Q: What does r²SCAN give for the (110) surface of tetragonal ScTiCu4Al2 [I4_1/amd] (8.6 Å thick layer)?
A: The E_surf is 1.82 J m⁻².

Q: What does HSE give for the (001) surface of triclinic La3Ag3In [P-1] (14.6 Å thick layer) (remark: doubtful: it includes the strain energy of another functional's geometry)?
A: The E_surf is 0.77 J m⁻².

Q: What does PET-MAD-S 1.6 (machine-learned potential) give for the (10-10) surface of Fr2ThI6 [P-3m1] (21.8 Å film)?
A: The E_surf is 0.08 J m⁻².

Task: estimate the vdW-DF2 result for the (100) surface of orthorhombic RbKPtTe2 [Imm2] (10.0 Å thick layer) (remark: doubtful: it includes the strain energy of another functional's geometry).
Answer: E_surf 0.65 J m⁻²

Q: What does PET-OMAD-S (machine-learned potential) give for the (100) surface of tetragonal BaMgPt2Al [I-4m2] (6.4 Å thick layer)?
A: The E_surf is 0.98 J m⁻².

Task: estimate the MACE-MPA-0 (machine-learned potential) result for the (100) surface of Pd3Cu7 [C2/m] (12.9 Å film).
Answer: E_surf 1.54 J m⁻²

Q: What does r2SCAN+D3(BJ) give for the (010) surface of YNbO4 [P2/c] (5.4 Å film)?
A: The E_surf is 1.63 J m⁻².

Task: estimate the r²SCAN result for the (010) surface of In3Al2As4Sb [Imm2] (8.5 Å film).
Answer: E_surf 0.62 J m⁻²

Task: estimate the vdW-DF result for the (11-20) surface of hexagonal MgO [P6_3mc] (8.1 Å thick layer) (remark: doubtful: it includes the strain energy of another functional's geometry).
Answer: E_surf 1.54 J m⁻²
When MgO (Fm-3m) is measured, the mean surface energy is 1 J/m² (298 K).

Task: estimate the LDA result for the (100) surface of orthorhombic K2TlPO4 [Imm2] (14.2 Å thick layer) (remark: doubtful: it includes the strain energy of another functional's geometry).
Answer: E_surf 0.61 J m⁻²

Task: estimate the GGA-PBEsol result for the (100) surface of orthorhombic CuBiO3 [Pnma] (13.2 Å thick layer).
Answer: E_surf 0.35 J m⁻²

Q: What does r²SCAN give for the (100) surface of LaRhNiGa2 [P4/nmm] (8.5 Å film)?
A: The E_surf is 1.42 J m⁻².